When monoclinic In$_{2}$Se$_{5}$ (C2/c, #15) is calculated with r²SCAN+rVV10 shifted to the HSE06 gap, the refractive index at long wavelengths is 2.82, the electronic permittivity is 7.98, the refractive index at 589 nm is 3.24, the birefringence at long wavelengths is 0.182, the birefringence at 589 nm is 0.231 and the onset of direct absorption at 1 per μm is 1.95 eV. We ran r²SCAN+rVV10 shifted to the HSE06 gap on monoclinic C$_{13}$H$_{18}$BrNO (P2$_{1}$, #4) and found that its refractive index at long wavelengths is 1.69, its electronic permittivity is 2.87, its refractive index at 589 nm is 1.72, its birefringence at long wavelengths is 0.129, its birefringence at 589 nm is 0.144 and its Abbe number is 35. We ran r²SCAN+rVV10 shifted to the HSE06 gap on Cs2SnGeBr6 (Fm-3m) and found that its refractive index at long wavelengths is 2.61, its electronic permittivity is 6.79, its refractive index at 589 nm is 2.85, its onset of direct absorption at 1 per μm is 0.81 eV, its calculated onset above band gap is 0.04 eV and its onset of direct absorption at 10 per μm is 1.88 eV. When orthorhombic LiAcHf$_{2}$N$_{4}$ (Cmcm, #63) is calculated with r²SCAN shifted to the HSE06 gap, the refractive index at long wavelengths is 2.81, the electronic permittivity is 7.92, the refractive index at 589 nm is 3.18, the birefringence at long wavelengths is 0.180, the birefringence at 589 nm is 0.634 and the onset of direct absorption at 1 per μm is 1.65 eV. We ran r²SCAN+rVV10 shifted to the HSE06 gap on triclinic C$_{16}$H$_{12}$FNO$_{5}$S (P-1, #2) and found that its refractive index at long wavelengths is 1.73, its electronic permittivity is 2.99, its refractive index at 589 nm is 1.77, its birefringence at long wavelengths is 0.198, its birefringence at 589 nm is 0.221 and its Abbe number is 25. We ran r²SCAN+U shifted to the HSE06 gap on trigonal AcCrTeO$_{6}$ (P312, #149) and found that its refractive index at long wavelengths is 1.91, its electronic permittivity is 3.64, its refractive index at 589 nm is 1.94, its birefringence at long wavelengths is 0.050, its birefringence at 589 nm is 0.057 and its Abbe number is 41. When cubic ordered RbTa$_{0.5}$Nb$_{0.5}$O$_{3}$ (Fm-3m, #225) is calculated with r²SCAN shifted to the HSE06 gap, the refractive index at long wavelengths is 2.24, the electronic permittivity is 5.02, the refractive index at 589 nm is 2.34, the Abbe number is 15, the onset of direct absorption at 1 per μm is 3.56 eV and the calculated onset above band gap is 0.51 eV. We ran r²SCAN+rVV10 shifted to the HSE06 gap on Hg3UTe2Cl6 (P2_1/c) and found that its refractive index at long wavelengths is 2.08, its electronic permittivity is 4.32, its refractive index at 589 nm is 2.14, its birefringence at long wavelengths is 0.086, its birefringence at 589 nm is 0.099 and its Abbe number is 23. When BiNbO4 (C2) is calculated with r²SCAN shifted to the HSE06 gap + spin-orbit coupling, the refractive index at long wavelengths is 2.24, the electronic permittivity is 5.03, the refractive index at 589 nm is 2.33, the birefringence at long wavelengths is 0.283, the birefringence at 589 nm is 0.329 and the Abbe number is 19. We ran r²SCAN+rVV10 shifted to the HSE06 gap on monoclinic KCdBr$_{2}$Cl (P2$_{1}$/m, #11) and found that its refractive index at long wavelengths is 1.81, its electronic permittivity is 3.28, its refractive index at 589 nm is 1.85, its birefringence at long wavelengths is 0.035, its birefringence at 589 nm is 0.039 and its Abbe number is 29. When Sr2BiGaTe5 (Cmc21) is calculated with r²SCAN+rVV10 shifted to the HSE06 gap, the refractive index at long wavelengths is 3.21, the electronic permittivity is 10.3, the refractive index at 589 nm is 3.83, the birefringence at long wavelengths is 0.151, the birefringence at 589 nm is 0.391 and the onset of direct absorption at 1 per μm is 1.39 eV. When triclinic YMgFe$_{2}$O$_{6}$ (P1, #1) is calculated with r²SCAN+U shifted to the HSE06 gap, the refractive index at long wavelengths is 2.60, the electronic permittivity is 6.74, the refractive index at 589 nm is 2.49, the birefringence at long wavelengths is 0.587, the birefringence at 589 nm is 0.160 and the onset of direct absorption at 1 per μm is 1.63 eV. We ran r²SCAN+U shifted to the HSE06 gap on monoclinic Ba$_{2}$Mn(BO$_{3}$)$_{2}$ (C2/m, #12) and found that its refractive index at long wavelengths is 1.82, its electronic permittivity is 3.30, its refractive index at 589 nm is 1.84, its birefringence at long wavelengths is 0.079, its birefringence at 589 nm is 0.083 and its Abbe number is 52. When monoclinic C$_{12}$H$_{8}$N$_{6}$O$_{2}$S (C2/c, #15) is calculated with r²SCAN+rVV10 shifted to the HSE06 gap, the refractive index at long wavelengths is 1.87, the electronic permittivity is 3.48, the refractive index at 589 nm is 1.93, the birefringence at long wavelengths is 0.297, the birefringence at 589 nm is 0.332 and the Abbe number is 17. When orthorhombic sodium cadmium phosphate (Pnma, #62) is calculated with r²SCAN shifted to the HSE06 gap, the refractive index at long wavelengths is 1.65, the electronic permittivity is 2.71, the refractive index at 589 nm is 1.66, the birefringence at long wavelengths is 0.012, the birefringence at 589 nm is 0.013 and the Abbe number is 60. We ran r²SCAN shifted to the HSE06 gap on TlMg(SO4)2 (R-3) and found that its refractive index at long wavelengths is 2.75, its electronic permittivity is 7.59, its birefringence at long wavelengths is 1.356, its birefringence at 589 nm is 0.889, its onset of direct absorption at 1 per μm is 1.00 eV and its calculated onset above band gap is 0.13 eV. We ran r²SCAN shifted to the HSE06 gap + spin-orbit coupling on Na2PbPa2O7 (Imm2) and found that its refractive index at long wavelengths is 1.97, its electronic permittivity is 3.90, its refractive index at 589 nm is 2.02, its birefringence at long wavelengths is 0.052, its birefringence at 589 nm is 0.052 and its Abbe number is 29. When tetragonal In$_{2}$GeIBrCl$_{2}$ (I4mm, #107) is calculated with r²SCAN+rVV10 shifted to the HSE06 gap, the refractive index at long wavelengths is 2.57, the electronic permittivity is 6.60, the refractive index at 589 nm is 2.99, the birefringence at long wavelengths is 0.128, the birefringence at 589 nm is 0.018 and the onset of direct absorption at 1 per μm is 1.93 eV. When Ca4Sb2S (I4/mmm) is calculated with r²SCAN+rVV10 shifted to the HSE06 gap, the refractive index at long wavelengths is 2.81, the electronic permittivity is 7.91, the refractive index at 589 nm is 3.58, the birefringence at long wavelengths is 0.146, the birefringence at 589 nm is 0.579 and the onset of direct absorption at 1 per μm is 2.02 eV. We ran r²SCAN+rVV10 shifted to the HSE06 gap on tetragonal Ba$_{4}$SnAs$_{4}$ (P4$_{2}$/nmc, #137) and found that its refractive index at long wavelengths is 2.96, its electronic permittivity is 8.76, its refractive index at 589 nm is 3.41, its birefringence at long wavelengths is 0.036, its birefringence at 589 nm is 0.181 and its onset of direct absorption at 1 per μm is 1.26 eV. We ran r²SCAN shifted to the HSE06 gap on KBiF6 (Ia-3) and found that its refractive index at long wavelengths is 1.48, its electronic permittivity is 2.20, its refractive index at 589 nm is 1.50, its Abbe number is 45, its onset of direct absorption at 1 per μm is 5.67 eV and its calculated onset above band gap is 0.27 eV. We ran r²SCAN+U+rVV10 shifted to the HSE06 gap on K3NaCo2Cl8 (P-3m1) and found that its refractive index at long wavelengths is 1.62, its electronic permittivity is 2.61, its refractive index at 589 nm is 1.64, its birefringence at long wavelengths is 0.033, its birefringence at 589 nm is 0.036 and its Abbe number is 41. We ran r²SCAN shifted to the HSE06 gap on tetragonal LaBiO$_{2}$Te (I4mm, #107) and found that its refractive index at long wavelengths is 2.97, its electronic permittivity is 8.82, its refractive index at 589 nm is 3.57, its birefringence at long wavelengths is 0.274, its birefringence at 589 nm is 0.635 and its onset of direct absorption at 1 per μm is 1.79 eV. When orthorhombic bismuth scandate (Pnma, #62) is calculated with r²SCAN shifted to the HSE06 gap, the refractive index at long wavelengths is 2.38, the electronic permittivity is 5.64, the refractive index at 589 nm is 2.47, the birefringence at long wavelengths is 0.050, the birefringence at 589 nm is 0.054 and the Abbe number is 21.